Simulation summary

1. Si$_3$N$_4$ (amorphous, with F and NH, rearranged), one impact of a neutral 35 eV Ar atom, perpendicular incidence, impact site 0.1 Å from the centre of the largest hollow among the top atoms, path missing H (1.7 Å below the top) by 0.24 Å and N (2.5 Å below the top) by 0.37 Å, slab temperature 0 K, at the time of peak projectile force: r2SCAN+rVV10 on r2SCAN geometries (remark: not checked against measurements; one trajectory, not a mean; a learned potential made the glass) potential energy with respect to the substrate at rest and the projectile at infinite separation 10.92 eV
2. WSe$_2$ (monolayer), one impact of a neutral 25 eV H atom, incident along the normal, aimed at a point 0.1 Å from the highest W atom, on a line that passes 1.84 Å from Se at the top and 1.87 Å from Se at the top, slab at 0 K, at the moment of the greatest force on the projectile: r²SCAN (remark: not checked against measurements; one trajectory, not a mean) potential energy with respect to the substrate at rest and the projectile at infinite separation 24.67 eV